Computed values

At the DFT-r2SCAN level, the (1 1 6) surface plane of tetragonal TiCu<sub>2</sub>P [I4<sub>1</sub>/amd, No. 141] shows an E<sub>surf</sub> of 1.37 J/m^2.

At the DFT-HSE06 level, monoclinic CaCu<sub>3</sub>Ni<sub>4</sub>V<sub>16</sub>O<sub>48</sub> [C2, No. 5] (remark: the magnetic order is undecided) shows a total magnetic moment per atom of 0.15 μB/atom.